First-principles data

r²SCAN+rVV10 gives an O atom (in HIOSb; bonded to H and Sb; accepting an H bond from O, donating an H bond to O) of the adsorbed product of the step O-SbI2* + H2O → O-SbI(OH)* + HI (earlier: SbI3 binds at O-H and loses I as HI) on (101)-oriented α-cristobalite SiO<sub>2</sub> with a single-silanol surface concentration of 4.9 × 10¹⁴ cm⁻² (surface concentration Γ = 0.61 nm⁻²) (remark: the product may have lower forms) an interatomic distance between bonded O and H atoms of 0.98 Å, an interatomic distance between bonded O and Sb atoms of 1.95 Å, a H···acceptor distance of the hydrogen bond accepted from O of 1.84 Å, a r(H···O) as hydrogen-bond donor of 1.88 Å and a height relative to the topmost heavy atom of the surface before adsorption of 1.5 Å.

r²SCAN+rVV10 gives a surface O atom (bonded to H and Hf, and to C of the adsorbate; 0.8 Å above the adsorbate-free surface's top heavy atom) beside intact adsorbed HCHO on amorphous HfO2 with 6.7 OH per nm² (coverage 0.84 per nm²) (remark: one small patch, and a learned potential made the glass; at best metastable, as a reacted form is lower; a bond of the surface opens) an interatomic distance between bonded O and H atoms of 0.97 Å, an interatomic distance between bonded O and Hf atoms of 2.44 Å and a d(O–C_ads) of 1.47 Å.